Computed values

Task: estimate the rev-vdW-DF2 result for H₂O₂_ad on the rhodium (111) facet already bearing Cp ligands at a surface density of 1.9 nm⁻² (simulation cell of 1.57 nm² in the surface plane).
Answer: closest O(ads)–Rh(surf) contact 2.29 Å, longest O-H bond length in the adsorbate 1.01 Å and length of the O–O bond in the adsorbed state 1.50 Å